First-principles data

Task: estimate the r²SCAN result for monoclinic Sr3SbBr3 (P21/m, #11).
Answer: ρ 3.87 g cm⁻³ and cohesive energy 3.71 eV per atom

Task: estimate the r2SCAN+rVV10 result for orthorhombic Al4As2S3 (Cmc21, #36).
Answer: ρ 2.89 g cm⁻³, energy relative to competing phases 32 meV atom⁻¹ and cohesive energy 4.31 eV per atom

Task: estimate the r²SCAN result for tetragonal Fe3Pd (P4/mmm, #123).
Answer: ρ 8.88 g cm⁻³, energy relative to competing phases 22 meV atom⁻¹, cohesive energy 4.57 eV per atom and total DOS at the Fermi energy 0.76 per eV per atom

Task: estimate the r²SCAN result for orthorhombic Dy2Ir3Ga9 (Cmcm, #63).
Answer: ρ 11.03 g cm⁻³, energy relative to competing phases -62 meV atom⁻¹ and total DOS at the Fermi energy 0.25 per eV per atom

Q: What does r²SCAN give for orthorhombic RbV16S4 (Cmmm, #65)?
A: The ρ is 5.19 g cm⁻³, the energy relative to competing phases is 53 meV atom⁻¹, the cohesive energy is 4.63 eV per atom and the total DOS at the Fermi energy is 0.84 per eV per atom.

As measured, Nb2Se3 (Mo2S3 type, P21/m) has a density of 7.012 g/cm³ (X-ray density, X-ray diffraction).
Task: estimate the r2SCAN+rVV10 result for Nb2Se3 (P-62c).
Answer: ρ 6.77 g cm⁻³, energy relative to competing phases 32 meV atom⁻¹, cohesive energy 5.34 eV per atom and total DOS at the Fermi energy 0.29 per eV per atom

Task: estimate the r2SCAN+rVV10 result for monoclinic InSb2Se3S3 (Cm, #8).
Answer: ρ 5.14 g cm⁻³, energy relative to competing phases 84 meV atom⁻¹, cohesive energy 3.15 eV per atom and total DOS at the Fermi energy 0.25 per eV per atom

Q: What does r²SCAN give for rhombohedral TaW3C3 (R3m, #160) (spin polarization neglected)?
A: The ρ is 15.91 g cm⁻³, the cohesive energy is 7.89 eV per atom and the total DOS at the Fermi energy is 0.442 per eV per atom.

Task: estimate the r²SCAN result for trigonal BiGeTaO6 (P312, #149).
Answer: ρ 8.10 g cm⁻³, energy relative to competing phases 60 meV atom⁻¹ and cohesive energy 5.63 eV per atom

Q: What does r²SCAN give for hexagonal CsNb14V9Mo2Cr12Si6Te2 (P-6m2, #187)?
A: The ρ is 7.11 g cm⁻³, the cohesive energy is 4.97 eV per atom and the total DOS at the Fermi energy is 0.531 per eV per atom.

Task: estimate the r²SCAN result for tetragonal Hf3Au4Sn4 (I-42m, #121).
Answer: ρ 11.36 g cm⁻³, energy relative to competing phases -34 meV atom⁻¹ and cohesive energy 4.59 eV per atom

Task: estimate the r²SCAN result for orthorhombic Y3Ni4 (Cmcm, #63).
Answer: ρ 6.56 g cm⁻³, energy relative to competing phases 24 meV atom⁻¹, cohesive energy 4.77 eV per atom and total DOS at the Fermi energy 0.70 per eV per atom